Calculated properties

With PBEsol, we obtain for CaPdRhP2 (I-4m2) a bulk modulus of 141 GPa.
With PBEsol, we obtain for Fr$_3$TeS (P-6, hexagonal) a bulk modulus of 14 GPa.
With MACE-MPA-0 (machine-learned potential), we obtain for TiRuIrPt (Pmmm) a bulk modulus of 266 GPa.
Calculations on Na$_2$ScInI$_4$Br$_2$ (P-1, triclinic) with PBEsol yield a bulk modulus of 15 GPa.